Relaxed structures from a DFT study of an As vacancy near the interface of Al2O3 on In0.5Ga0.5As(110)

They can include metastable forms and reference structures, such as a clean host or a free molecule. Learned potentials proposed many of the starting structures, and made any amorphous part.

A periodic cell (Al60As53Ga30H4In24O90, charge -2, net moment 1 μB), relaxed in r2SCAN:
261
Lattice="11.849 0 0 0 12.4576 0 0.4713 -0.3127 30.4117" pbc="T T T"
As 1.639 4.069 0.167
As 1.627 8.168 0.203
As 7.375 8.264 0.183
As 1.624 12.351 0.316
As 7.83 4.165 0.43
Ga 3.091 6.124 0.503
Ga 9.092 1.926 0.628
Ga 8.921 6.471 0.676
Ga 8.941 10.061 0.715
Ga 2.747 10.227 0.828
As 7.733 12.297 0.789
Ga 2.73 2.016 0.864
H 8.526 12.316 2.08
In 0.221 4.068 2.385
In 6.116 4.1 2.495
In 6.07 8.145 2.475
In 0.275 8.164 2.456
In 0.165 12.292 2.508
As 4.444 2.049 2.614
As 10.479 1.971 2.641
As 4.433 6.099 2.595
As 10.438 6.146 2.58
As 4.408 10.185 2.622
As 10.435 10.184 2.645
In 5.841 12.333 2.7
As 1.681 4.022 4.606
As 7.646 4 4.631
As 1.729 8.122 4.641
As 7.62 8.131 4.609
As 1.714 12.302 4.64
Ga 8.991 1.916 4.67
Ga 3.055 1.956 4.703
Ga 3.119 6.057 4.684
Ga 9.029 6.079 4.661
Ga 3.061 10.209 4.711
Ga 8.985 10.206 4.668
As 7.59 12.294 4.678
In 6.048 3.958 6.742
In 11.948 3.953 6.714
In 6.036 8.095 6.723
In 11.943 8.11 6.703
As 4.441 10.182 6.743
As 10.343 10.191 6.719
In 11.945 12.272 6.717
As 4.418 1.897 6.768
As 10.331 1.882 6.751
As 4.433 6.018 6.762
As 10.347 6.032 6.751
In 6.018 12.277 6.792
As 1.656 3.909 8.83
As 7.603 3.937 8.85
Ga 3.029 5.989 8.818
As 1.676 8.07 8.785
As 7.613 8.078 8.812
Ga 3.046 10.15 8.798
Ga 8.98 10.163 8.804
As 1.677 12.229 8.799
Ga 3.051 1.845 8.862
Ga 8.969 1.857 8.859
Ga 8.982 6.006 8.853
As 7.611 12.238 8.853
As 4.421 10.122 10.834
As 4.435 1.805 10.931
As 10.305 1.805 10.939
In 5.983 3.907 10.947
In 11.886 3.902 10.932
As 4.341 5.972 10.899
As 10.295 5.984 10.946
In 5.97 8.023 10.88
In 11.95 8.054 10.901
As 10.315 10.107 10.855
In 11.931 12.187 10.901
In 6.062 12.169 10.989
Ga 3.002 10.071 12.86
As 1.739 12.207 12.926
Ga 3.024 1.847 12.994
As 1.64 3.917 13.012
Ga 8.878 5.875 13.048
Ga 2.917 6.055 12.95
As 7.486 7.916 12.997
Ga 8.927 1.709 13.051
As 7.522 3.792 13.073
As 1.481 8.122 13.101
Ga 9.097 9.836 13.059
As 7.664 12.026 13.074
In 11.733 11.754 14.765
In 11.082 8.899 14.865
As 4.415 10.077 14.911
As 10.525 1.689 14.959
As 4.225 5.926 15.045
As 10.304 6.14 15.033
In 11.813 3.993 15.054
In 5.912 7.935 15.13
As 4.328 1.795 15.151
In 5.927 3.863 15.214
In 6.053 12.156 15.193
Ga 2.398 6.367 16.695
Ga 2.732 9.847 16.665
Ga 9.05 9.784 16.665
As 0.887 8.28 16.895
As 1.677 12.14 16.872
Ga 9.32 1.152 17.025
Ga 2.689 2.033 17.015
As 7.901 3.499 17.048
Ga 8.915 5.772 17.051
As 7.7 11.847 17.193
As 7.467 7.77 17.273
As 1.241 4.137 17.368
H 3.534 9.467 18.043
O 10.431 9.973 18.173
Al 11.568 11.316 18.236
O 3.356 6.755 18.275
H 7.164 3.58 18.381
O 10.669 0.354 18.486
O 3.431 1.562 18.807
O 9.845 5.5 18.93
Al 2.26 0.206 19.215
Al 11.152 4.322 19.187
O 4.655 4.353 19.184
O 10.436 2.784 19.322
Al 3.875 8.096 19.333
O 5.28 9.217 19.54
Al 3.293 5.541 19.617
Al 7.102 8.585 19.614
O 8.063 10.04 19.597
O 0.817 11.259 19.64
Al 9.829 9.353 19.727
Al 11.228 1.364 19.825
Al 3.935 2.845 19.934
O 8.867 7.863 19.901
O 6.296 11.788 20.004
O 1.173 1.312 20.208
O 5.918 2.498 20.243
Al 6.068 4.256 20.238
O 3.3 11.453 20.187
O 2.535 3.957 20.299
Al 8.916 6.21 20.275
O 2.425 8.693 20.299
Al 4.955 10.766 20.328
O 1.628 6.173 20.359
O 4.432 6.761 20.443
O 7.231 5.589 20.461
Al 1.948 10.338 20.543
Al 6.395 0.902 20.678
O 11.397 8.7 20.677
Al 8.192 11.322 20.74
Al 1.015 7.688 20.911
O 9.983 10.816 20.87
O 8.145 0.702 20.975
O 11.532 4.516 20.96
O 6.709 8.091 21.386
Al 1.445 4.721 21.491
Al 5.824 6.511 21.513
O 10.775 1.188 21.59
O 3.621 2.165 21.624
Al 1.908 1.909 21.718
O 5.332 4.646 21.837
O 9.703 6.142 21.94
Al 11.192 10.108 21.944
O 5.473 0.616 22.106
Al 9.129 1.552 22.115
O 1.228 10.147 22.148
O 5.023 10.384 22.106
Al 10.328 4.485 22.26
O 7.728 10.652 22.384
O 8.937 3.298 22.524
Al 6.468 9.391 22.535
O 1.143 3.192 22.59
O 0.584 7.192 22.682
O 2.514 5.426 22.807
O 1.511 0.584 22.914
Al 4.886 2.149 22.939
Al 11.583 0.53 23.026
Al 10.646 7.325 22.985
O 5.144 6.709 23.127
O 10.469 9.039 23.196
Al 4.863 11.81 23.236
Al 4.252 5.138 23.272
O 11.091 11.387 23.327
O 8.957 0.613 23.63
Al 2.002 9.806 23.692
O 11.206 4.553 23.756
O 2.892 8.299 23.812
O 6.554 2.21 23.859
Al 1.958 6.72 23.912
Al 8.007 11.54 23.91
O 4.329 3.546 24.04
Al 7.771 3.492 24.025
O 4.157 0.889 24.094
O 3.243 11.042 24.114
O 6.141 8.853 24.165
O 11.232 1.667 24.32
Al 0.532 3.094 24.304
O 6.321 11.877 24.265
Al 2.43 0.643 24.445
Al 4.528 7.753 24.389
O 7.129 4.947 24.582
O 10.201 6.872 24.64
Al 10.769 10.175 24.596
O 3.605 6.154 24.908
O 0.756 9.818 24.917
O 2.116 2.304 24.997
O 8.909 10.453 24.956
Al 6.201 0.966 25.179
Al 9.584 1.402 25.174
O 8.936 3.059 25.303
Al 11.294 5.471 25.282
O 0.951 6.526 25.428
Al 3.741 2.882 25.555
O 7.836 0.662 25.933
O 12.142 3.945 25.868
Al 6.577 8.619 25.876
Al 3.326 11.065 25.948
O 2.111 -0.11 26.021
O 7.57 7.14 26.068
O 4.854 8.255 26.121
Al 6.934 5.421 26.227
Al 9.323 7.146 26.154
O 5.085 1.881 26.298
O 10.81 10.373 26.383
O 4.907 11.389 26.363
Al 3.833 5.704 26.614
O 3.05 4.077 26.736
O 10.173 1.531 26.837
O 10.243 5.756 26.77
O 2.543 9.764 26.849
Al 0.691 10.015 26.772
Al 9.019 10.189 26.775
O 7.184 9.899 26.926
O 5.437 5.486 26.987
Al 9.06 3.148 27.114
Al 1.379 3.753 27.247
Al 1.248 6.91 27.175
O 9.482 8.463 27.309
O 7.792 4.398 27.44
O 2.968 7.037 27.465
Al 3.796 8.647 27.526
O 12.191 8.357 27.611
Al 7.969 0.438 27.696
Al 5.787 10.776 27.718
Al 1.809 0.418 27.762
O 0.99 2.061 27.813
O 0.539 11.557 27.938
Al 5.008 1.283 28.044
O 0.801 5.353 27.968
O 9.122 11.568 27.957
Al 11.132 1.945 28.233
O 8.117 2.083 28.244
O 6.332 -0.044 28.25
O 3.421 0.683 28.267
O 10.452 3.597 28.314
Al 10.91 5.296 28.35
Al 10.7 8.327 28.633
O 4.81 9.596 28.55
Al 7.01 3.405 28.805
Al 10.768 11.559 28.772
O 5.493 2.653 28.964
O 10.55 6.676 29.368
O 10.728 0.79 29.489
O 10.611 9.894 29.493
H 4.63 5.813 29.763

A periodic cell (Al60As53Ga30H4In24O90, charge +3), relaxed in HSE06:
261
Lattice="11.849 0 0 0 12.4576 0 0.4713 -0.3127 30.4117" pbc="T T T"
As 1.714 4.12 0.158
As 1.679 8.204 0.235
As 7.391 8.257 0.223
As 1.698 12.426 0.311
As 7.843 4.132 0.436
Ga 3.161 6.174 0.512
Ga 9.102 1.905 0.659
Ga 8.93 6.452 0.693
Ga 8.98 10.019 0.76
Ga 2.824 2.088 0.885
Ga 2.776 10.28 0.855
As 7.791 12.268 0.862
H 8.628 12.29 2.129
In 0.287 4.102 2.358
In 6.182 4.137 2.519
In 0.34 8.188 2.488
In 6.113 8.183 2.506
In 0.233 12.338 2.488
As 10.551 2.006 2.634
As 4.537 2.083 2.645
As 4.507 6.133 2.612
As 10.506 6.169 2.575
As 4.467 10.225 2.649
As 10.526 10.217 2.658
In 5.907 12.358 2.73
As 1.77 4.068 4.583
As 7.753 4.059 4.631
As 7.72 8.19 4.608
As 1.807 12.354 4.621
Ga 3.145 2.007 4.7
Ga 9.081 1.965 4.654
Ga 3.198 6.104 4.679
Ga 9.124 6.139 4.65
As 1.811 8.168 4.69
Ga 3.138 10.259 4.724
Ga 9.081 10.262 4.669
As 7.684 12.343 4.699
As 10.463 1.947 6.733
In 0.208 4.02 6.667
In 6.166 4.03 6.707
As 4.559 6.09 6.747
In 6.149 8.165 6.692
As 10.478 10.258 6.729
In 0.211 12.341 6.672
As 4.558 1.963 6.762
As 10.478 6.101 6.752
In 0.215 8.175 6.761
As 4.557 10.243 6.764
In 6.136 12.334 6.798
As 1.837 12.323 8.749
Ga 3.195 1.938 8.813
Ga 9.12 1.94 8.806
As 1.802 3.995 8.779
As 7.759 4.011 8.812
Ga 3.172 6.064 8.77
Ga 9.122 6.09 8.813
As 7.764 8.162 8.781
Ga 3.178 10.237 8.798
Ga 9.114 10.243 8.771
As 1.821 8.145 8.896
As 7.762 12.321 8.868
In 0.224 4.002 10.85
As 4.572 6.062 10.81
In 6.159 8.135 10.817
As 4.618 10.236 10.833
As 10.55 10.231 10.817
In 0.24 12.328 10.781
As 4.584 1.892 10.916
As 10.484 1.926 10.911
In 6.148 3.977 10.855
As 10.448 6.049 10.956
In 0.201 8.119 10.963
In 6.231 12.291 10.971
As 1.935 12.265 12.816
Ga 9.085 1.895 12.947
As 1.832 4.016 12.939
Ga 3.282 6.021 12.866
Ga 3.386 10.236 12.925
Ga 3.234 1.96 12.978
As 7.666 3.907 13.002
Ga 9.007 5.952 12.979
As 7.646 7.994 12.975
As 1.973 8.172 13.137
In 9.27 10.065 13.092
As 7.779 12.289 13.132
In 0.41 0.242 14.796
Ga 11.037 8.579 14.752
As 10.477 2.027 15.047
In 0.236 4.125 14.993
As 4.544 6.002 14.964
As 10.393 6.177 15.035
In 6.077 8.088 15.035
As 4.753 10.318 14.989
In 6.143 3.931 15.134
As 4.501 1.928 15.156
In 6.303 -0.002 15.286
As 1.501 8.271 15.561
Ga 2.647 6.155 16.471
Ga 2.907 10.11 16.511
Ga 2.887 1.985 17.029
As 7.979 3.755 17.047
As 1.691 12.212 16.953
Ga 9.037 5.963 17.101
As 7.523 7.959 17.225
As 1.477 4.144 17.291
As 7.795 0.112 17.424
Ga 9.735 1.742 17.423
Ga 8.507 10.267 17.479
H 3.154 9.378 17.968
O 3.252 6.696 18.195
H 7.146 3.864 18.308
O 10.288 10.006 18.28
O 10.871 2.901 18.532
O 3.355 1.49 18.899
O 9.926 5.611 18.921
O 10.51 0.553 18.964
O 4.876 4.141 19.068
Al 11.298 4.523 19.244
Al 10.945 11.38 19.203
Al 2.081 0.172 19.334
Al 3.668 5.373 19.312
Al 3.736 8.005 19.309
O 5.115 9.145 19.472
O 8.008 9.961 19.545
Al 6.96 8.494 19.619
O 0.747 11.216 19.728
Al 9.751 9.129 19.77
Al 11.164 1.876 20.024
Al 3.949 2.769 19.99
O 8.706 7.756 19.954
O 6.232 11.621 20.065
O 2.7 4.159 20.203
O 2.179 8.396 20.225
O 3.169 11.275 20.156
O 1.087 1.386 20.294
Al 6.144 4.105 20.329
Al 8.909 6.102 20.307
O 4.458 6.655 20.282
O 5.864 2.375 20.379
O 0.617 5.714 20.382
Al 4.83 10.657 20.367
O 7.25 5.474 20.47
Al 1.839 10.124 20.522
O 11.276 8.586 20.637
O 10.018 10.763 20.739
Al 8.012 11.246 20.75
Al 6.256 0.751 20.757
O 10.877 3.639 20.813
Al 0.744 7.415 20.911
O 7.994 0.575 21.088
O 6.584 8.034 21.342
Al 1.605 4.645 21.506
Al 5.764 6.423 21.495
O 10.612 1.189 21.665
O 3.497 2.204 21.661
Al 1.821 1.822 21.837
O 5.296 4.621 21.802
O 9.75 5.969 21.902
O 5.158 0.441 22.042
Al 11.159 9.984 21.983
O 1.17 9.982 22.141
O 4.916 10.222 22.107
Al 8.958 1.441 22.238
Al 10.13 4.24 22.306
O 7.71 10.497 22.355
O 1.086 3.239 22.524
O 8.685 3.167 22.625
Al 6.39 9.29 22.562
O 2.562 5.492 22.698
O 0.516 7.09 22.692
O 1.362 0.527 22.967
Al 4.765 1.995 22.999
Al 10.584 7.172 23.039
Al 11.41 0.452 23.068
O 5.077 6.677 23.08
O 10.389 8.903 23.156
Al 4.698 11.648 23.244
Al 4.268 5.081 23.312
O 11.002 11.263 23.28
O 8.908 0.45 23.696
O 11.091 4.433 23.747
Al 1.927 9.703 23.732
O 2.834 8.214 23.827
O 6.397 1.975 23.863
Al 1.922 6.653 23.927
Al 7.922 11.404 23.941
O 4.236 3.457 24.009
O 4.032 0.761 24.14
Al 7.524 3.314 24.134
O 3.166 10.93 24.138
O 6.221 11.712 24.145
O 6.105 8.738 24.175
Al 0.418 3.028 24.32
O 11.12 1.604 24.352
Al 4.476 7.685 24.389
Al 2.293 0.596 24.498
O 6.842 4.771 24.648
Al 10.677 10.06 24.596
O 10.095 6.752 24.655
O 2.026 2.277 24.938
O 3.57 6.054 24.886
O 0.646 9.711 24.902
O 8.833 10.292 24.935
Al 9.438 1.299 25.233
Al 5.951 0.653 25.289
Al 11.206 5.371 25.296
O 8.758 2.938 25.354
O 0.875 6.428 25.397
Al 3.663 2.834 25.56
O 7.691 0.473 25.938
O 12.059 3.869 25.873
Al 6.515 8.515 25.901
O 2.008 -0.166 26.041
Al 3.295 11.081 25.989
O 7.491 7.025 26.07
O 4.777 8.204 26.102
Al 9.236 7.055 26.188
O 4.977 1.836 26.316
Al 6.806 5.328 26.29
O 4.92 11.525 26.263
O 10.734 10.34 26.363
Al 3.744 5.648 26.631
O 2.958 4.023 26.718
O 10.166 5.672 26.779
O 2.486 9.749 26.805
Al 0.615 9.977 26.771
Al 8.951 10.121 26.78
O 10.048 1.438 26.868
O 7.103 9.844 26.894
O 5.33 5.48 27.071
Al 8.948 3.079 27.159
Al 1.149 6.847 27.157
Al 1.298 3.695 27.267
O 9.414 8.399 27.3
O 2.867 6.999 27.42
O 7.689 4.328 27.486
Al 3.7 8.601 27.495
O 12.121 8.308 27.588
Al 7.9 0.364 27.714
Al 5.734 10.771 27.66
Al 1.727 0.342 27.833
O 0.917 1.999 27.822
O 0.719 5.294 27.957
O 0.464 11.483 27.959
O 9.045 11.485 27.974
Al 4.931 1.241 28.071
O 3.376 0.549 28.213
Al 11.054 1.874 28.228
O 6.257 -0.092 28.268
O 8.012 2.009 28.264
O 10.376 3.524 28.306
Al 10.833 5.226 28.361
O 4.707 9.626 28.435
Al 10.637 8.274 28.63
Al 10.691 11.498 28.79
Al 6.929 3.332 28.867
O 5.405 2.588 29.024
O 10.506 6.624 29.359
O 10.678 0.73 29.495
O 10.569 9.832 29.497
H 4.719 5.88 29.786

A periodic cell (Al60As53Ga30H4In24O90, charge +2, net moment 1 μB), relaxed in HSE06:
261
Lattice="11.849 0 0 0 12.4576 0 0.4713 -0.3127 30.4117" pbc="T T T"
As 1.71 4.122 0.178
As 7.397 8.261 0.235
As 1.678 8.204 0.258
As 1.691 12.422 0.329
As 7.842 4.133 0.439
Ga 3.16 6.175 0.533
Ga 9.108 1.906 0.658
Ga 8.935 6.451 0.692
Ga 8.991 10.024 0.761
Ga 2.814 2.086 0.902
Ga 2.771 10.281 0.882
As 7.796 12.271 0.865
H 8.629 12.292 2.134
In 0.289 4.109 2.381
In 6.184 4.144 2.533
In 0.34 8.192 2.512
In 6.12 8.191 2.521
In 0.237 12.346 2.514
As 10.549 2.014 2.642
As 4.51 6.141 2.631
As 10.502 6.174 2.587
As 4.535 2.091 2.656
As 4.47 10.232 2.665
As 10.527 10.224 2.671
In 5.909 12.368 2.737
As 1.772 4.083 4.604
As 7.717 8.207 4.628
As 1.806 12.368 4.648
Ga 3.147 2.022 4.719
Ga 9.081 1.983 4.669
As 7.744 4.074 4.653
Ga 3.2 6.122 4.702
Ga 9.12 6.152 4.667
As 1.806 8.182 4.716
Ga 3.139 10.271 4.743
Ga 9.08 10.276 4.684
As 7.683 12.36 4.707
As 10.466 1.973 6.744
In 0.213 4.048 6.693
In 6.158 4.054 6.741
In 6.143 8.19 6.716
As 10.483 10.281 6.742
In 0.215 12.368 6.71
As 4.55 1.984 6.783
As 4.549 6.118 6.777
As 10.474 6.122 6.766
In 0.218 8.193 6.8
As 4.547 10.265 6.784
In 6.132 12.355 6.805
Ga 3.176 1.973 8.837
Ga 9.131 1.97 8.827
As 1.801 4.042 8.803
As 7.758 4.034 8.837
Ga 3.167 6.12 8.814
Ga 9.127 6.113 8.838
As 7.767 8.187 8.8
Ga 3.164 10.262 8.824
Ga 9.111 10.269 8.781
As 1.816 12.348 8.796
As 7.764 12.353 8.865
As 1.782 8.19 8.957
As 4.6 6.095 10.837
As 4.617 10.263 10.834
In 0.268 -0.084 10.882
In 6.16 -0.091 10.917
As 4.53 1.95 10.944
As 10.485 1.957 10.928
In 0.24 4.021 10.893
In 6.16 3.994 10.901
In 6.175 8.179 10.854
As 10.524 10.273 10.871
As 10.461 6.076 10.97
In 0.203 8.146 11.094
Ga 8.897 10.302 12.661
Ga 3.299 6.043 12.892
Ga 3.363 10.296 12.918
Ga 3.184 1.936 13.04
Ga 9.133 1.96 13.008
As 1.845 4.038 12.973
As 7.693 3.985 13.035
Ga 9.069 6.039 13.021
As 7.741 8.161 13.005
As 1.874 12.27 12.954
As 7.711 -0.073 13.069
As 2.013 8.197 13.153
In 11.85 12.009 14.787
As 10.602 1.875 15.009
In 12.041 4.091 14.994
As 4.588 6.021 14.969
As 4.746 10.329 14.977
As 10.422 6.244 15.072
In 6.107 8.132 15.067
As 4.52 1.906 15.166
In 6.144 3.919 15.158
In 10.813 9.008 15.238
In 6.318 -0.049 15.324
As 1.53 8.29 15.564
Ga 2.657 6.181 16.452
Ga 2.912 10.135 16.526
As 1.648 12.231 16.896
Ga 2.839 1.963 16.986
As 7.993 3.659 17.044
Ga 8.889 10.069 16.986
Ga 9.005 5.891 17.071
As 7.532 7.9 17.244
As 7.962 -0.147 17.329
As 1.482 4.158 17.264
Ga 9.756 1.677 17.352
H 3.177 9.382 17.981
O 3.247 6.696 18.19
H 7.193 3.737 18.332
O 10.358 9.937 18.316
O 10.886 2.863 18.498
O 3.339 1.477 18.865
O 9.915 5.555 18.897
O 10.51 0.522 18.956
O 4.862 4.136 19.049
Al 11.299 4.487 19.2
Al 10.943 11.35 19.211
Al 2.069 0.14 19.281
Al 3.654 5.368 19.299
Al 3.732 8.003 19.303
O 5.119 9.131 19.476
Al 6.973 8.493 19.61
O 8.007 9.917 19.647
O 0.751 11.202 19.727
Al 9.693 9.128 19.774
O 8.707 7.706 19.916
Al 11.168 1.849 19.99
Al 3.935 2.752 19.953
O 6.224 11.645 20.028
O 2.69 4.146 20.19
O 2.165 8.388 20.224
O 3.175 11.266 20.152
O 1.088 1.364 20.272
O 5.856 2.364 20.347
Al 6.13 4.093 20.305
Al 8.908 6.065 20.277
O 4.446 6.643 20.28
Al 4.84 10.656 20.341
O 0.611 5.71 20.376
O 7.245 5.446 20.466
Al 1.846 10.12 20.519
Al 6.256 0.751 20.749
O 11.232 8.562 20.674
O 10.03 10.777 20.75
Al 8.015 11.246 20.738
O 10.886 3.62 20.787
Al 0.725 7.411 20.899
O 7.993 0.58 21.076
O 6.591 8.012 21.342
Al 1.593 4.636 21.486
Al 5.767 6.411 21.48
O 3.501 2.192 21.639
O 10.619 1.183 21.655
Al 1.824 1.807 21.804
O 5.288 4.603 21.79
O 9.749 5.954 21.883
O 5.179 0.448 22.05
Al 11.149 9.976 21.978
O 1.165 9.979 22.138
O 4.933 10.23 22.091
Al 8.966 1.435 22.221
Al 10.141 4.231 22.276
O 7.705 10.517 22.366
O 1.092 3.222 22.509
Al 6.403 9.287 22.54
O 8.694 3.161 22.615
O 2.549 5.481 22.688
O 0.51 7.086 22.689
O 1.37 0.524 22.956
Al 4.764 2 22.983
Al 10.573 7.175 23.01
Al 11.42 0.446 23.051
O 5.075 6.662 23.069
O 10.385 8.906 23.176
Al 4.71 11.647 23.234
Al 4.254 5.074 23.285
O 11.007 11.263 23.285
O 8.902 0.458 23.691
O 11.097 4.424 23.723
Al 1.924 9.701 23.719
O 2.831 8.211 23.815
O 6.395 1.988 23.866
Al 1.913 6.651 23.908
Al 7.918 11.41 23.938
O 4.231 3.457 23.999
O 4.034 0.765 24.133
Al 7.538 3.317 24.118
O 3.171 10.925 24.127
O 6.103 8.736 24.157
O 6.218 11.718 24.161
O 11.127 1.596 24.341
Al 0.421 3.024 24.295
Al 4.475 7.679 24.369
Al 2.297 0.599 24.484
O 6.862 4.773 24.644
O 10.086 6.739 24.63
Al 10.681 10.066 24.597
O 2.023 2.275 24.938
O 3.563 6.054 24.873
O 0.654 9.718 24.904
O 8.836 10.309 24.941
Al 9.451 1.303 25.219
Al 5.959 0.678 25.273
O 8.77 2.942 25.346
Al 11.2 5.368 25.269
O 0.87 6.427 25.386
Al 3.662 2.832 25.548
O 7.687 0.49 25.939
O 12.052 3.867 25.852
Al 6.513 8.517 25.883
O 2.015 -0.166 26.031
Al 3.293 11.071 25.97
O 7.489 7.028 26.062
O 4.776 8.2 26.086
Al 9.236 7.053 26.166
O 4.972 1.837 26.314
Al 6.808 5.328 26.281
O 4.907 11.518 26.274
O 10.738 10.337 26.37
Al 3.745 5.649 26.613
O 2.958 4.024 26.706
O 10.169 5.675 26.763
O 2.488 9.747 26.804
Al 0.621 9.975 26.767
Al 8.948 10.12 26.775
O 10.054 1.437 26.859
O 7.101 9.84 26.887
Al 8.949 3.075 27.149
O 5.33 5.478 27.059
Al 1.149 6.842 27.14
Al 1.294 3.694 27.236
O 9.415 8.394 27.286
O 2.866 6.996 27.413
O 7.689 4.325 27.48
Al 3.705 8.596 27.482
O 12.125 8.303 27.585
Al 7.895 0.363 27.709
Al 5.73 10.765 27.657
Al 1.729 0.349 27.81
O 0.916 2.005 27.811
O 0.721 5.288 27.943
O 0.471 11.489 27.954
O 9.042 11.486 27.97
Al 4.928 1.239 28.067
O 3.365 0.567 28.228
Al 11.054 1.876 28.221
O 6.254 -0.096 28.268
O 8.021 2.007 28.265
O 10.375 3.526 28.298
Al 10.834 5.226 28.345
O 4.715 9.608 28.433
Al 10.636 8.272 28.617
Al 10.693 11.498 28.776
Al 6.936 3.329 28.863
O 5.413 2.584 29.018
O 10.504 6.621 29.349
O 10.681 0.73 29.488
O 10.569 9.831 29.487
H 4.718 5.881 29.807
